Computed values

- trigonal Al3Pt2 [P-3m1], isolated 3.11 nm thick (0001) slab, slab of 30 atomic planes cleaved to leave Al 0.97 Å above the underlying Pt plane on each face, conduction along [11-20] at 300 K: r²SCAN (remark: not checked against measurements) conductance per unit width in the ballistic limit 19.3 G₀/nm, ballistic conductance per unit cross-sectional area 0.480 ×10¹⁵ S/m², conductance per unit cross section relative to bulk in the ballistic limit 0.993, conductivity normalised by its bulk value at the same constant τ 0.927